First-principles data

We ran DFT-PBEsol on ScRhSi [Pnma] (r2SCAN structure, axes b < a < c) and found that its areal ballistic conductance for transport normal to the (111) plane is 0.334 ×10¹⁵ S/m².

We ran LAK on Cu2HfIn [Fm-3m, cubic] (remark: not checked against measurements) and found that its areal ballistic conductance for transport normal to the (001) plane is 0.552 ×10¹⁵ S/m², its areal ballistic conductance for transport normal to the (110) plane is 0.588 ×10¹⁵ S/m², its areal ballistic conductance for transport normal to the (111) plane is 0.629 ×10¹⁵ S/m² and its direction-averaged specific Sharvin conductance is 0.593 ×10¹⁵ S/m².

When Zr2Ag [I4/mmm] (r2SCAN structure) is calculated with DFT-PBEsol, the areal ballistic conductance for transport normal to the (001) plane is 0.506 ×10¹⁵ S/m², the areal ballistic conductance for transport normal to the (100) plane is 0.477 ×10¹⁵ S/m², the areal ballistic conductance for transport normal to the (110) plane is 0.453 ×10¹⁵ S/m², the areal ballistic conductance for transport normal to the (101) plane is 0.474 ×10¹⁵ S/m² and the areal ballistic conductance for transport normal to the (111) plane is 0.459 ×10¹⁵ S/m².

When HgTaS2 [R-3m, rhombohedral] (r2SCAN lattice parameters and atomic positions) is calculated with r²SCAN with spin–orbit coupling (remark: without dispersion, so weakly bound layers or chains may lie too far apart; the lattice has imaginary phonons at 295 K in one or more functionals), the areal ballistic conductance for transport normal to the (0001) plane is 0.160 ×10¹⁵ S/m², the areal ballistic conductance for transport normal to the (10-10) plane is 0.472 ×10¹⁵ S/m², the areal ballistic conductance for transport normal to the (11-20) plane is 0.466 ×10¹⁵ S/m² and the areal ballistic conductance for transport normal to the (10-11) plane is 0.468 ×10¹⁵ S/m².

When YRh2 [Fd-3m, cubic] (r2SCAN lattice parameters and atomic positions) is calculated with LAK, the areal ballistic conductance for transport normal to the (001) plane is 0.468 ×10¹⁵ S/m², the areal ballistic conductance for transport normal to the (110) plane is 0.465 ×10¹⁵ S/m² and the areal ballistic conductance for transport normal to the (111) plane is 0.455 ×10¹⁵ S/m².

We ran DFT-HSE06 on AuGa2 [Fm-3m, cubic] (remark: not checked against measurements) and found that its areal ballistic conductance for transport normal to the (001) plane is 0.702 ×10¹⁵ S/m², its areal ballistic conductance for transport normal to the (110) plane is 0.709 ×10¹⁵ S/m², its areal ballistic conductance for transport normal to the (111) plane is 0.736 ×10¹⁵ S/m² and its direction-averaged specific Sharvin conductance is 0.717 ×10¹⁵ S/m².

We ran DFT-r2SCAN on Y2Rh3Sn5 [Cmc21, orthorhombic] (r2SCAN-optimized geometry with lattice parameters a < c < b) and found that its areal ballistic conductance for transport normal to the (111) plane is 0.467 ×10¹⁵ S/m².

When β-brass (CuZn) [Pm-3m] is calculated with DFT-r2SCAN (remark: not checked against measurements), the areal ballistic conductance for transport normal to the (001) plane is 1.04 ×10¹⁵ S/m², the areal ballistic conductance for transport normal to the (110) plane is 1.03 ×10¹⁵ S/m², the areal ballistic conductance for transport normal to the (111) plane is 1.09 ×10¹⁵ S/m² and the direction-averaged specific Sharvin conductance is 1.05 ×10¹⁵ S/m².

We ran LAK on CaPd3O4 [Pm-3n, cubic] (r2SCAN lattice parameters and atomic positions) (remark: it has a gap, or nearly one, in some functional, so may be no metal) and found that its areal ballistic conductance for transport normal to the (001) plane is 0.0547 ×10¹⁵ S/m², its areal ballistic conductance for transport normal to the (110) plane is 0.0566 ×10¹⁵ S/m² and its areal ballistic conductance for transport normal to the (111) plane is 0.0567 ×10¹⁵ S/m².

We ran r²SCAN with spin–orbit coupling on YCd3 [Cmcm] (r2SCAN structure, axes c < a < b) and found that its areal ballistic conductance for transport normal to the (001) plane is 0.554 ×10¹⁵ S/m², its areal ballistic conductance for transport normal to the (100) plane is 0.402 ×10¹⁵ S/m², its areal ballistic conductance for transport normal to the (010) plane is 0.422 ×10¹⁵ S/m², its areal ballistic conductance for transport normal to the (110) plane is 0.409 ×10¹⁵ S/m², its areal ballistic conductance for transport normal to the (101) plane is 0.521 ×10¹⁵ S/m² and its areal ballistic conductance for transport normal to the (011) plane is 0.544 ×10¹⁵ S/m².

We ran r²SCAN with spin–orbit coupling on Mo2OsB2 [Pnnm] (r2SCAN structure, axes c < a < b) and found that its areal ballistic conductance for transport normal to the (001) plane is 0.671 ×10¹⁵ S/m², its areal ballistic conductance for transport normal to the (100) plane is 0.405 ×10¹⁵ S/m², its areal ballistic conductance for transport normal to the (010) plane is 0.489 ×10¹⁵ S/m², its areal ballistic conductance for transport normal to the (110) plane is 0.449 ×10¹⁵ S/m², its areal ballistic conductance for transport normal to the (101) plane is 0.633 ×10¹⁵ S/m² and its areal ballistic conductance for transport normal to the (011) plane is 0.656 ×10¹⁵ S/m².

When BaCuSn2 [Cmcm, orthorhombic] (after r2SCAN structural relaxation, unit cell with c < a < b) is calculated with LAK, the areal ballistic conductance for transport normal to the (111) plane is 0.407 ×10¹⁵ S/m².